[r²SCAN+U] RbVF4·2H2O (C2/c, monoclinic): bulk over shear modulus = 2.32, longitudinal sound speed = 3.66 km/s, transverse sound speed = 1.92 km/s, mean sound speed = 2.14 km/s, Debye temperature = 281 K, minimum lattice thermal conductivity = 0.81 W/(m K)
[DFT (r2SCAN)] ScCu6Al6 (Immm, orthorhombic): permittivity at 633 nm (ε1) = -3.2, permittivity at 633 nm (ε2) = 21